hybrid DFT (HSE06) run on Au_ad on free-standing ML WSi2N4 (remark: not checked against measurements) finished: binding energy of the free neutral atom to the sheet (positive if bound) = 0.06 eV
hybrid DFT (HSE06) run on single Ni adatom on a free-standing WS2 (2H) monolayer at 2% biaxial compression (remark: not checked against measurements) finished: binding energy of the free neutral atom to the sheet (positive if bound) = 1.58 eV